Computed values

MACE-MPA-0 (machine-learned potential) run on NbMoV2O8 (Pmmm) finished: lowest optical phonon frequency at Γ (imaginary shown as negative) = -210.5 1/cm
EAM (force field) run on L10 CoPd finished: volume per atom = 13 Å^3/atom
GGA-PBE run on cubic K2SiF6, under uniaxial strain of +1.6% in the [001] direction, other dimensions fixed (remark: doubtful) finished: orientationally averaged effective hole mass (harmonic average) = 6.510 m₀
SevenNet-0 (machine-learned potential) run on MgZnGe4O10 (Amm2) finished: arithmetic mean of the Voigt and Reuss shear moduli = 63.97 GPa, Young's modulus (Voigt–Reuss–Hill average) = 170.1 GPa, Hill-averaged Poisson ratio = 0.329, polycrystalline P-wave velocity = 7.049 km s⁻¹, polycrystalline transverse sound velocity = 3.556 km s⁻¹, Debye temperature derived from elastic moduli = 532.4 K